crystal  space group  system  theory  change in volume [%]
Zr₃S₂Se₄  R3  1.5 GPa  r²SCAN+D3(BJ)  -4.142